Formula & Symmetry & System & Functional & Remark & Isotropic ²⁷Al HFCC [MHz] & ²⁷Al dipolar hyperfine coupling b (A∥ = a_iso + 2b) [MHz] \\
\hline
wurtzite AlN & P63mc & B on Al's site next to S on N's site, charge 0, spin 1/2, about Cs symmetry, nucleus: Al with 4 N at 1.90 to 1.97 Å, 3.24 Å from the atom with the most spin & r2SCAN on HSE06 geometries & this charge is never the stable one; the isotropic part lacks core polarization & 97.4 & 3.27 \\